## α-cristobalite SiO2(101) slab bearing 4.9 single silanols (≡Si-OH) per square nanometer of surface, band of the bend of OH bonded to Si (mixed with the Si-O stretch of OH bonded to Si; motion of the slab's own bonds; 4 modes per cell) at the reacting site before the step O-H* + MoOCl4 → O-MoOCl3* + HCl, 1.6 nm² cell
rev-vdW-DF2 results
remark: such values missed their lab check in r2SCAN+rVV10
harmonic wavenumber (intensity-weighted mean): 977 cm-1